crystal, symmetry, system, method, magnetic moment of Li in the lowest-energy state [Bohr magnetons], defect relaxation volume in the ground state [Å³], closest Li-Al contact in the lowest-energy structure [Å]
aluminum, "Fm-3m, No. 225", "Li diffusion by exchange with a vacancy, on Al's site, paired with a vacancy of Al", DFT (r2SCAN), 0, -3.8, 2.81